{"compound": "CoSc₇Br₁₂", "space_group": "No. 148", "system": "conduction electrons", "method": "r2SCAN + spin-orbit coupling", "remark": "The undoped crystal's own electrons and holes change the coefficient by 10 μV/K or more up to 10²⁰ per cm³ at 300 K, up to 10²¹ at 600 K and up to 10²¹ at 900 K, and the second set's often at heavier doping and lower temperature too. Those values, of which some even have their sign reversed, hang on the gap, and on giving electrons and holes the same relaxation time. r2SCAN usually makes a gap too narrow. HSE06 gives these bands a gap of 0.64 eV; The electrons are so heavy that they may hop rather than move in bands, which the calculation assumes", "maximum power factor divided by relaxation time at 300 K [×10¹⁰ W/(m K² s)]": 3.1, "maximum power factor divided by relaxation time at 600 K [×10¹⁰ W/(m K² s)]": 0.73}
{"compound": "Cu2InGaO4", "space_group": "P-3m1", "method": "r2SCAN meta-GGA", "closest Cu–O contact distance [Å]": 1.84, "closest Ga–O contact distance [Å]": 2.04, "closest In–O contact distance [Å]": 2.14}
{"compound": "Sr₂AgAl₃", "space_group": "No. 8", "method": "r2SCAN meta-GGA", "maximum phonon energy [meV]": 37}
{"compound": "CsVBr3", "space_group": "P63/mmc", "method": "r2SCAN+U+rVV10", "c_v at 298 K [kJ/(kg K)]": 0.285}
{"compound": "SbBO3", "space_group": "Cc", "method": "r2SCAN+rVV10", "Sb-projected mean phonon frequency [cm-1]": 155, "B-projected mean phonon frequency [cm-1]": 879, "O-projected mean phonon frequency [cm-1]": 470}
{"compound": "β-KBiSe₂", "system": "conduction electrons", "method": "r2SCAN + spin-orbit coupling", "remark": "The undoped crystal's own electrons and holes change the coefficient by 10 μV/K or more up to 10¹⁸ per cm³ at 900 K, and the second set's often at heavier doping and lower temperature too. Those values hang on the gap, and on giving electrons and holes the same relaxation time. r2SCAN usually makes a gap too narrow. HSE06 gives these bands a gap of 1.17 eV", "thermopower at 300 K for a doping level of 1e+18 cm⁻³ [μV/K]": -359, "thermopower at 300 K for a doping level of 1e+19 cm⁻³ [μV/K]": -177, "thermopower at 300 K for a doping level of 1e+20 cm⁻³ [μV/K]": -63}
{"compound": "sulvanite-type copper tantalum selenide", "system": "conduction electrons", "method": "r2SCAN + spin-orbit coupling", "thermopower at 900 K for a doping level of 1e+18 cm⁻³ [μV/K]": -741, "thermopower at 900 K for a doping level of 1e+19 cm⁻³ [μV/K]": -543, "thermopower at 900 K for a doping level of 1e+20 cm⁻³ [μV/K]": -345, "thermopower at 900 K for a doping level of 1e+21 cm⁻³ [μV/K]": -149}
{"compound": "U(PO₄)Cl", "space_group": "No. 63", "method": "r2SCAN+U", "single-axis rms displacement u_rms (U, 298 K) [Å]": 0.073, "single-axis rms displacement u_rms (P, 298 K) [Å]": 0.075, "single-axis rms displacement u_rms (O, 298 K) [Å]": 0.105, "single-axis rms displacement u_rms (Cl, 298 K) [Å]": 0.134}
{"compound": "orthorhombic BaNi₂P₄", "system": "mobile holes (h⁺)", "method": "r2SCAN + spin-orbit coupling", "remark": "The undoped crystal's own electrons and holes change the coefficient by 10 μV/K or more up to 10²¹ per cm³ at 300 K, up to 10²¹ at 600 K and up to 10²¹ at 900 K, and the second set's often at heavier doping and lower temperature too. Those values hang on the overlap, and on giving electrons and holes the same relaxation time. r2SCAN can close a real gap. HSE06 gives these bands no gap", "maximum power factor divided by relaxation time at 300 K [×10¹⁰ W/(m K² s)]": 1.1, "maximum power factor divided by relaxation time at 600 K [×10¹⁰ W/(m K² s)]": 4.5, "maximum power factor divided by relaxation time at 900 K [×10¹⁰ W/(m K² s)]": 8.1}
{"compound": "CaBiO₃", "space_group": "No. 14", "system": "conduction electrons", "method": "r2SCAN + spin-orbit coupling", "remark": "The undoped crystal's own electrons and holes change the coefficient by 10 μV/K or more up to 10¹⁸ per cm³ at 900 K, and the second set's often at heavier doping and lower temperature too. Those values hang on the gap, and on giving electrons and holes the same relaxation time. r2SCAN usually makes a gap too narrow. HSE06 gives these bands a gap of 1.44 eV", "maximum power factor divided by relaxation time at 300 K [×10¹⁰ W/(m K² s)]": 7.8, "maximum power factor divided by relaxation time at 600 K [×10¹⁰ W/(m K² s)]": 26, "maximum power factor divided by relaxation time at 900 K [×10¹⁰ W/(m K² s)]": 46}
{"compound": "Ba2Pt3O8", "space_group": "C2/m", "system": "electrons", "method": "r2SCAN + spin-orbit coupling", "remark": "The undoped crystal's own electrons and holes change the coefficient by 10 μV/K or more up to 10¹⁸ per cm³ at 900 K, and the second set's often at heavier doping and lower temperature too. Those values hang on the gap, and on giving electrons and holes the same relaxation time. r2SCAN usually makes a gap too narrow. HSE06 gives these bands a gap of 2.56 eV", "thermopower at 300 K for a doping level of 1e+18 cm⁻³ [μV/K]": -698, "thermopower at 300 K for a doping level of 1e+19 cm⁻³ [μV/K]": -499, "thermopower at 300 K for a doping level of 1e+20 cm⁻³ [μV/K]": -302, "thermopower at 300 K for a doping level of 1e+21 cm⁻³ [μV/K]": -114}
{"compound": "Ba₅Au₂O₈", "space_group": "No. 139", "method": "r2SCAN meta-GGA", "V/N [Å3/atom]": 17.5}
{"compound": "ordered Cd₀.₂₅Zn₀.₇₅O", "space_group": "No. 31", "system": "mobile holes (h⁺)", "method": "r2SCAN + spin-orbit coupling", "remark": "The undoped crystal's own electrons and holes change the coefficient by 10 μV/K or more up to 10¹⁹ per cm³ at 900 K, and the second set's often at heavier doping and lower temperature too. Those values, of which some even have their sign reversed, hang on the gap, and on giving electrons and holes the same relaxation time. r2SCAN usually makes a gap too narrow. HSE06 gives these bands a gap of 1.98 eV", "thermopower at 600 K for a doping level of 1e+18 cm⁻³ [μV/K]": 726, "thermopower at 600 K for a doping level of 1e+19 cm⁻³ [μV/K]": 537, "thermopower at 600 K for a doping level of 1e+20 cm⁻³ [μV/K]": 342, "thermopower at 600 K for a doping level of 1e+21 cm⁻³ [μV/K]": 166}
{"compound": "CuC₂NH₂Br", "space_group": "No. 2", "system": "conduction electrons", "method": "HSE06 + spin-orbit coupling", "thermopower at 900 K for a doping level of 1e+18 cm⁻³ [μV/K]": -757, "thermopower at 900 K for a doping level of 1e+19 cm⁻³ [μV/K]": -558, "thermopower at 900 K for a doping level of 1e+20 cm⁻³ [μV/K]": -360, "thermopower at 900 K for a doping level of 1e+21 cm⁻³ [μV/K]": -157}
{"compound": "Ba₂Nb₅O₉", "space_group": "No. 123", "method": "r2SCAN meta-GGA", "critical temperature for superconductivity with Coulomb parameter μ* = 0.10 [K]": 0.00, "critical temperature for superconductivity with Coulomb parameter μ* = 0.16 [K]": 0.00}
{"compound": "ZrPtSi", "space_group": "Pnma", "system": "holes", "method": "r2SCAN + spin-orbit coupling", "remark": "The undoped crystal's own electrons and holes change the coefficient by 10 μV/K or more up to 10²¹ per cm³ at 300 K, up to 10²¹ at 600 K and up to 10²¹ at 900 K, and the second set's often at heavier doping and lower temperature too. Those values, of which some even have their sign reversed, hang on the overlap, and on giving electrons and holes the same relaxation time. HSE06 gives these bands no gap", "thermopower at 300 K for a doping level of 1e+18 cm⁻³ [μV/K]": -14, "thermopower at 300 K for a doping level of 1e+19 cm⁻³ [μV/K]": -13, "thermopower at 300 K for a doping level of 1e+20 cm⁻³ [μV/K]": 3, "thermopower at 300 K for a doping level of 1e+21 cm⁻³ [μV/K]": 53}
{"compound": "Mn₂V₃O₈", "space_group": "No. 12", "system": "at T = 300 K", "method": "r2SCAN+U", "κ_L ∥ a (within one 100 nm grain) [W/(m·K)]": 3.4, "grain-interior phonon thermal conductivity parallel to b at 100 nm grain size [W/(m·K)]": 3.8, "lattice thermal conductivity κ_L of an individual 100 nm crystallite along the c axis [W/(m·K)]": 4.8}
{"compound": "silver selenide (Ag₂Se)", "space_group": "No. 62", "system": "conduction electrons", "method": "r2SCAN + spin-orbit coupling", "remark": "The undoped crystal's own electrons and holes change the coefficient by 10 μV/K or more up to 10¹⁹ per cm³ at 300 K, up to 10²⁰ at 600 K and up to 10²⁰ at 900 K, and the second set's often at heavier doping and lower temperature too. Those values, of which some even have their sign reversed, hang on the gap, and on giving electrons and holes the same relaxation time. r2SCAN usually makes a gap too narrow. HSE06 gives these bands a gap of 0.28 eV", "maximum power factor divided by relaxation time at 300 K [×10¹⁰ W/(m K² s)]": 3.9, "maximum power factor divided by relaxation time at 600 K [×10¹⁰ W/(m K² s)]": 7.2, "maximum power factor divided by relaxation time at 900 K [×10¹⁰ W/(m K² s)]": 13}
{"compound": "Mg3ZnS4", "space_group": "P-43m", "method": "HSE06 hybrid DFT", "high-frequency dielectric constant ε_∞": 4.06, "refractive index": 2.02, "Δn": 0.000, "sub-bandgap reflectance": 0.113, "optical polarizability [Å³ per formula unit]": 21.1}
{"compound": "BaNiN₃", "space_group": "No. 12", "method": "r2SCAN + spin-orbit coupling", "remark": "The undoped crystal's own electrons and holes change the coefficient by 10 μV/K or more up to 10¹⁹ per cm³ at 600 K and up to 10²⁰ at 900 K, and the second set's often at heavier doping and lower temperature too. Those values, of which some even have their sign reversed, hang on the gap, and on giving electrons and holes the same relaxation time. r2SCAN usually makes a gap too narrow. HSE06 gives these bands a gap of 1.66 eV; The holes are so heavy that they may hop rather than move in bands, which the calculation assumes", "intrinsic Seebeck coefficient at 300 K [μV/K]": -160, "intrinsic Seebeck coefficient at 600 K [μV/K]": -98, "intrinsic Seebeck coefficient at 900 K [μV/K]": -56}
{"compound": "Ti₄GaC₃", "space_group": "No. 194", "method": "r2SCAN meta-GGA", "free-carrier plasma frequency [eV]": 3.1, "v_F,rms [×10⁶ m/s]": 0.46, "total DOS at the Fermi level (both spins) [per eV per atom]": 0.21, "λ": 0.20, "transport electron-phonon coupling constant": 0.22, "median phonon energy weighted by α_tr²F(ω)/ω [meV]": 27}
{"compound": "copper selenite (CuSeO₃)", "space_group": "No. 14", "system": "at T = 600 K", "method": "r2SCAN+rVV10", "phononic part of the thermal conductivity [W/(m·K)]": 2.4, "lattice thermal conductivity κ_pure of isotopically pure material [W/(m·K)]": 2.4, "lattice thermal conductivity at a grain size of 100 nm [W/(m·K)]": 2.0, "thermal diffusivity of the lattice [mm²/s]": 0.83, "isochoric heat capacity Cv [MJ/(m³ K)]": 2.86, "specific-heat-weighted anharmonic phonon linewidth in percent of frequency": 5.3}
{"compound": "phosphorus (P)", "space_group": "No. 164", "system": "conduction electrons", "method": "r2SCAN + spin-orbit coupling", "remark": "The undoped crystal's own electrons and holes change the coefficient by 10 μV/K or more up to 10¹⁹ per cm³ at 600 K and up to 10²⁰ at 900 K, and the second set's often at heavier doping and lower temperature too. Those values hang on the gap, and on giving electrons and holes the same relaxation time. r2SCAN usually makes a gap too narrow. HSE06 gives these bands a gap of 0.81 eV", "thermopower at 300 K for a doping level of 1e+18 cm⁻³ [μV/K]": -513, "thermopower at 300 K for a doping level of 1e+19 cm⁻³ [μV/K]": -320, "thermopower at 300 K for a doping level of 1e+20 cm⁻³ [μV/K]": -144, "thermopower at 300 K for a doping level of 1e+21 cm⁻³ [μV/K]": -54}
{"compound": "Cd₂Mn₃O₈", "space_group": "No. 12", "system": "at T = 600 K", "method": "r2SCAN+U", "phononic part of the thermal conductivity [W/(m·K)]": 5.0, "lattice thermal conductivity κ_pure of isotopically pure material [W/(m·K)]": 5.0, "lattice thermal conductivity at a grain size of 100 nm [W/(m·K)]": 3.7, "thermal diffusivity of the lattice [mm²/s]": 1.5, "isochoric heat capacity Cv [MJ/(m³ K)]": 3.37, "specific-heat-weighted anharmonic phonon linewidth in percent of frequency": 2.4}